Calculations on the band of the O-H stretch of hydrogen-bonded OH bonded to Si (one mode per cell) at the reacting site after the step O-H* + Ir(EtCp)(cod) → O-Ir(cod)* + EtCpH (cod = 1,5-cyclooctadiene) on α-cristobalite SiO2(101) with 4.9 single silanols per nm² (1.6 nm² cell) with GGA-PBEsol (remark: not checked against measurements; another conformer than in r2SCAN+rVV10; the product may have lower forms; rough, from few k-points) yield an in-plane IR intensity per cell (x + y) of 1400 km/mol.